Computed values

According to HSE, a regular Ge-Ge bond with added 2 F near the interface of nitrided GeO2 on Ge(001) (1.1 Å into the Ge from interface 2) (remark: one site in one model; this method missed its lab check) has an a_iso (73Ge, atom with the most spin, q = +1) of -55.5 MHz.
At the HSE level, a Ge vacancy near the interface of Al2O3 on Ge(001) (7.6 Å into the Ge from interface 1, the upper (001) face of Ge against Al2O3, at a site bonded to 4 Ge) (remark: one site in one model; this method missed its lab check) shows an a_iso (73Ge, atom with the most spin, q = -1) of -129.7 MHz.